ZrHfSe4 (space group P-4m2) by DFT (PBE) (remark: doubtful: it includes the strain energy of another functional's geometry) => ΔH_f -1.05 eV atom⁻¹
GaIn₃Te₄ (space group P3m1, no. 156), +2% biaxial strain in the (0001) plane, other dimensions held by DFT-LDA => ΔE vs. the undeformed cell 6.019 meV atom⁻¹, mean biaxial stress (tension positive) 1.391 GPa